Calculated properties

Al-terminated Al3Ti(110) surface covered by a layer of F atoms, F coverage of 5.7 atoms/nm² | BEEF-vdW on rescaled rev-vdW-DF2 geometries (remark: the same calculation in rev-vdW-DF2 missed its lab check on pure metals) | average adsorption energy per F atom relative to HF(g) − ½ H2(g), negative if exothermic -1.57 eV
layer of atomic F on the Si-terminated hexagonal MoSi2(10-11) surface, F coverage of 9.8 atoms/nm² | BEEF-vdW on rescaled rev-vdW-DF2 geometries (remark: the same calculation in rev-vdW-DF2 missed its lab check on pure metals; metastable, as a structure with a displaced host atom lies lower) | average adsorption energy per F atom relative to HF(g) − ½ H2(g), negative if exothermic -1.17 eV